formula, symmetry, method, maximum phonon frequency [cm⁻¹], highest long-wavelength LO phonon frequency ωLO [cm⁻¹], phonon band center [cm⁻¹], first-moment Debye temperature [K], max. phononic bandgap width [cm⁻¹], zero-point energy [meV/atom]
KNaTe, Pnma, r2SCAN+rVV10, 191, 191, 110, 211, 12, 20.4